Computed values

formula & system & theory & remark & result \\
\hline
Ti on W's site beside an adatom of H in free-standing monolayer 2H-WS2 & - & HSE06 & the same atoms are lower as another defect; such sites, shapes and spins missed their lab check & shortest Ti–S interatomic distance at charge +1 2.38 angstrom; net Bader charge of Ti in the +1 charge state 1.68 e; shortest H–S interatomic distance at charge +1 1.35 angstrom; H atom height h relative to the outer atomic plane of the sheet at charge +1 1.21 angstrom; net Bader charge of H in the +1 charge state 0.09 e; spin magnetic moment per supercell, charge state 0 1 μ_B \\
SiO$_2$/Si$_{0.75}$Ge$_{0.25}$(001) strained to Si & Si atom (bonded to 4 O at 1.60 to 1.63 Å; 3.1 Å from the defect's centre; 1.4 Å into the amorphous SiO2 from the interface) at interstitial H (charge -1; 3.3 Å into the amorphous SiO2 from the interface) in a stack & HSE06 ΔSCF & atoms' shifts narrowly missed their lab check; one small model of the interface; the alloy is an ordered stand-in; a bond of the stack has broken; the frozen core made Si's shifts 12% too large in test molecules; includes this model's interface dipole & Si 2p core-level shift (CLS) from the mean binding energy inside the Si$_{0.75}$Ge$_{0.25}$ in the absence of the defect 3.41 eV \\
gas-phase dissociative ionization e⁻ + Hf(tBu)(OMe)3 → Hf(tBu)(OMe)2 + OCH3⁺ (rearranged) + 2 e⁻ & - & ωB97M-V//ωB97X-D3(BJ) & not checked against measurements & 0 K thermochemical limit for the reaction 12.56 eV \\
polar Pca2_1 Hf$_{0.5}$Zr$_{0.5}$O$_2$(001) slab between the (110) faces of two tungsten electrodes shorted together & 8 cation planes thick, ordered alloy, bcc W strained to fit the film, abrupt single-domain model, polarization counted from cubic fluorite, with La in place of all the outermost cations and 1/2 O removed for each outermost cation at its top interface, at the bottom electrode & PBEsol with a finer k-mesh on r2SCAN+rVV10 geometries & the same calculation in r2SCAN+rVV10 missed its lab check; includes any change in the interface's bonding & change in electron Schottky barrier height on polarization reversal (P away from minus toward the electrode) -0.36 eV \\